Calculations on polar Pca2₁ ZrO2 with cation-site fractions of 6.25% La and 6.25% Ta (stress-free, one quasi-random Zr28La2Ta2O64 cell, uniform polarization reversal through the tetragonal structure) with LDA (remark: not checked against measurements; probably an upper bound) yield a switching barrier of 25.1 meV per formula unit. With PBE0-D3(BJ)//ωB97X-D3(BJ), we obtain for the dissociation of SiH3(OCH2CF3) into SiH2(OCH2CF3) and H in the gas phase (remark: not checked against measurements) a bond dissociation energy at 0 K of 3.72 eV. Calculations on interstitial I in CuAl2 (space group I4/mcm) (most stable site, I next to 8 Al and 4 Cu, host Al displaced off the lattice sites, I taken from HI with release of H2) with r2SCAN (remark: not checked against measurements; the small cell strains the interstitial, raising its energy) yield a solution energy (without zero-point energy) of 4.66 eV and a solution energy (with zero-point energy) of 4.68 eV. Calculations on gaseous OsF5 (name: osmium pentafluoride) with B2GP-PLYP-D3(BJ)//ωB97X-D3(BJ) (remark: not checked against measurements) yield a vertical ionization energy of 11.56 eV, an adiabatic ionization energy of 11.07 eV, a vertical electron affinity of 3.43 eV, an adiabatic electron affinity of 4.05 eV and an anion vertical detachment energy of 4.97 eV. Calculations on the Al-O pair (Al on Ir's site and O off-centre on a vacant Ir site) in Ir (space group Fm-3m) (108-site supercell, 4.85 Å apart, on lattice sites 4.72 Å apart, sharing no host neighbours, O beside 3 Ir) with r2SCAN yield a change in the relaxation volume on pairing of 0.2 Å³, a largest displacement of a host atom of 0.12 Å, a Bader charge of Al of 2.23 e, a shortest Al-Ir distance of 2.71 Å, a displacement of Al off the lattice site of 0.01 Å and a Bader charge of O of -0.79 e. With ωB97M-V//ωB97X-D3(BJ), we obtain for the gas-phase dissociative ionization e⁻ + SiH2(iBu) → SiH(iBu) + H⁺ + 2 e⁻ (remark: not checked against measurements) a thermochemical threshold energy at 0 K of 16.19 eV. Calculations on AlMe3 adsorbed on hydroxylated monoclinic HfO2(-111), with 2.3 terminal OH, 2.3 bridging OH and 2.3 H2O per nm² (coverage 0.76 per nm², intact) with RPA+rSE@PBEsol//r2SCAN+rVV10 (remark: not checked against measurements; counts from the monomer, though the vapour can be largely dimers; a bond of the surface opens) yield an adsorption energy (negative if bound) of -1.54 eV. Calculations on a Li–Li defect pair (Li_{Zn}–Li_{Zn}) in indium gallium zinc oxide (InGaZnO4) (space group P2/m) (with its cations ordered, in its lowest form at each charge) with DD-r2SCAN (remark: the supercell may bias an open shell's anisotropy; not checked against measurements) yield a lowest principal value of the elastic dipole (positive if it expands the crystal) (charge -1, Fermi level at the valence band top) of -6.2 eV, a middle principal value of the elastic dipole (positive if it expands the crystal) (charge -1, Fermi level at the valence band top) of -3.2 eV and a highest principal value of the elastic dipole (positive if it expands the crystal) (charge -1, Fermi level at the valence band top) of -2.7 eV. With HSE06, we obtain for a Sb-on-Ga substitution in zincblende gallium monoarsenide a zero phonon line (hole capture at charge +1) of 0.78 eV, a relaxation energy (hole capture at charge +1) of 0.27 eV, a mean phonon energy (hole capture at charge +1) of 24 meV, a lower bound on the Huang Rhys factor (hole capture at charge +1) of 11.3, a classical barrier to nonradiative capture (hole capture at charge +1) of 0.24 eV and an emission peak if radiative (hole capture at charge +1) of 0.51 eV. Calculations on the Sn–O bond-breaking reaction of H2SO4 with the Sn(CH3)(OH)2-OSn(OH)2CH3 cluster (Sn-oxo photoresist model) in water (3 further explicit waters, etchant at 1 mol/L, its parts already together, a path on which the metal first binds the new group) with LC-ωPBE-D3(BJ)/SMD//B3LYP-D4 (remark: this method missed its lab check; the change with temperature is unreliable; the metal has fewer neighbors than in many solids, so may react far more easily than its film; the metal may hold too few waters; ωB97M-V's barriers on metals are below measured ones; forms with a further bridge, which can be much lower, were left out) yield a log10 of the Eyring rate per bond in s⁻¹ (80 °C, 1 mol/L of preassociated etchant) of 8.6 and a log10 of the Eyring rate per bond in s⁻¹ (160 °C, 1 mol/L of preassociated etchant) of 9.3. With PBEsol on rescaled r2SCAN geometries (VASP), we obtain for Y_In at the ISF on the (111) plane in indium monoantimonide (InSb) (space group F-43m) (charge 0, relative to its site in the bulk) (remark: not checked against measurements) a site energy (0.5 Å from the fault's middle towards the cation face, in hexagonal stacking) of -0.118 eV and a site energy (3.3 Å from the fault's middle towards the anion face, in hexagonal stacking) of -0.075 eV. With r2SCAN, we obtain for a Si interstitial in hafnium disilicide (HfSi2) (space group Cmcm) (remark: not checked against measurements) an effective formation energy (stoichiometric crystal at 300 °C) of 3.54 eV. With optB88-vdW//rev-vdW-DF2, we obtain for the reaction Ru(Me-amd)2* → Ru(Me-amd)* + Me-amd* on Al-terminated RuAl(100) (Me-amd: N,N'-dimethylacetamidinate) (remark: this method puts whole depositions too far uphill) a reaction energy (each species adsorbed separately) of -0.15 eV. With r2SCAN+rVV10, we obtain for one Sc atom on free-standing graphene with a divacancy whose 4 rim atoms are replaced by O (at its deepest site) (remark: the spin state depends on the k-mesh) a Hirshfeld moment of Sc of 0.00 μB and a net spin moment of 0 μB. With transition-state theory on r2SCAN+rVV10, we obtain for the reaction O-H* + RuO4 → O-RuO3(OH)* at a full inhibitor layer of butylphosphonic acid (bound by BuPO3H2 + OH* → PC4H10O3* + H2O; 3.4 per nm²), less one molecule per cell, on amorphous SiO2 surface bearing 4.1 OH groups per nm² (1.45 nm² cell, gas at 10 Pa) (remark: not checked against measurements; an unconfirmed saddle; one patch of a glass that a learned potential made; the product can fall back, so it assumes a further step that takes 1 s; the slab has a lower form; with estimated vibrations) a log10 of the net rate per site in s⁻¹, ignoring competing reactions (150 °C) of -20.4, a log10 of the net rate per site in s⁻¹, ignoring competing reactions (250 °C) of -18.8 and a log10 of the net rate per site in s⁻¹, ignoring competing reactions (350 °C) of -17.7. Calculations on wurtzite Ga0.75Sc0.25N containing 12.5 at.% lanthanum relative to total cations (stress-free, one quasi-random Ga30Sc12La6N48 cell) with PBEsol (remark: not checked against measurements) yield a lattice constant a of 3.381 Å and a lattice constant c of 5.260 Å.